Computed values

β-Si3N4(0001) with 6.0 Si-H and 6.0 NH per nm², reaction Si-H* + Ru(tmm)(CO)3 → Si-Ru(CO)3(tmm·H)* (Ru(tmm)(CO)3 = tricarbonyl(trimethylenemethane)ruthenium), 1.50 nm² cell, gas at 10 Pa by transition-state theory on rev-vdW-DF2//r²SCAN+rVV10 (remark: this method missed its lab check on sticking probabilities; from a constrained structure, not a true saddle; with estimated vibrations) => log10 of the rate constant of the reaction from the adsorbed state in s⁻¹ (250 °C) -6.3
Ru(0001) (clean surface), reaction CoCp2 → Co(C5H5)* + C5H5* (CoCp2 = bis(cyclopentadienyl)cobalt) at a full inhibitor layer of butanethiol (bound by BuSH → C4H9S* + ½ H2; 5.7 per nm²), less one molecule per cell,, 1.57 nm² surface unit cell by r²SCAN+rVV10 (remark: not checked against measurements; from a constrained structure, not a true saddle; the true top may be higher) => transition-state energy (relative to the separated reactants) 0.88 eV, activation barrier (from the adsorbed state) 1.41 eV, shift of the transition-state energy by the inhibitor (inhibited less uninhibited surface, each at its best site) 2.43 eV
bare TiN(100) slab, reaction [C3H5O]* + Ru(tmm)(CO)3 → [C3H5O]Ru(tmm)(CO)2* + CO (Ru(tmm)(CO)3 = tricarbonyl(trimethylenemethane)ruthenium) at a full inhibitor layer of acetone (bound by acetone → C3H5O* + ½ H2; 3.4 per nm²), less one molecule per cell,, 1.78 nm² surface unit cell by r²SCAN+rVV10 => reacting Ru-O distance at the transition state 3.09 Å, reacting Ru-C distance at the transition state 2.70 Å
amorphous SiO2 with 4.1 OH per nm², TiBr4 adsorbed on a full inhibitor layer of (dimethylamino)trimethylsilane (bound by SiMe3(NMe2) + H* → SiC3H9* + C2H7N; 2.8 per nm²), less one molecule per cell,, 1.45 nm² cell by transition-state theory on optB88-vdW//r²SCAN+rVV10 (remark: not checked against measurements; one patch of a glass that a learned potential made; the slab has a lower form; with estimated vibrations) => log10 of the rate constant of molecular desorption in s⁻¹ (250 °C) 11.4, log10 of the rate constant of molecular desorption in s⁻¹ (400 °C) 12.7
a-HfO2 (6.7 OH/nm²), reaction O-H* + Mo(NtBu)2(NMe2)2 → O-Mo(NtBu)2(NMe2)* + HNMe2 (Mo(NtBu)2(NMe2)2 = bis(tert-butylimido)bis(dimethylamido)molybdenum), 2.39 nm² surface unit cell by r²SCAN+rVV10 (remark: not checked against measurements; one patch of a glass that a learned potential made) => reaction energy (from the separated reactants to the adsorbed products) -2.34 eV, reaction energy (from the separated reactants to the separated products) -1.35 eV, desorption energy of the gaseous product 0.99 eV
W(110) (clean surface), bis(cyclopentadienyl)dimethylhafnium adsorbed on a full inhibitor layer of butanethiol (bound by BuSH → C4H9S* + ½ H2; 6.1 per nm²), 1.48 nm² surface unit cell by r²SCAN+rVV10 => shortest distance from the molecule's Hf to an inhibitor's H 3.49 Å, height of the precursor's Hf above the undisturbed layer's top heavy atom 4.2 Å, net Bader charge of the adsorbed molecule 0.01 e
bare Cu(111), reaction [C4H7O2]* + HfCl4 → Cl* + [C4H7O2]HfCl3* at a full inhibitor layer of butanoic acid (bound by nPrCOOH → C4H7O2* + ½ H2; 6.1 per nm²), 1.48 nm² cell, gas at 10 Pa by transition-state theory on r²SCAN+rVV10 (remark: not checked against measurements; from a constrained structure, not a true saddle; the top may be a constrained point on the way into the layer; with estimated vibrations) => Arrhenius activation energy of the reaction from the adsorbed state (250 °C) 1.39 eV, log10 of the prefactor of the reaction from the adsorbed state in s⁻¹ (250 °C) 12.7, log10 of the rate constant of the reaction from the adsorbed state in s⁻¹ (250 °C) -0.7, log10 of the reverse rate constant in s⁻¹ (250 °C) 2.4, log10 of the forward rate per site in s⁻¹, ignoring the reverse reaction (250 °C) -10.7
wurtzite CoO(0001) with 5.7 bridging OH per nm² (a model of cobalt's native oxide), carrying the product of MoOF4 → MoOF3* + F*, H2 adsorbed, 1.40 nm² cell by r²SCAN+rVV10 (remark: the precursor's own reaction is doubtful) => change in the cell's dipole moment on adsorption (positive if its positive end points outward) -0.01 e Å, zero-point correction to the adsorption energy 0.06 eV, harmonic entropy of adsorption (250 °C, 1 bar) -75 J/(mol K)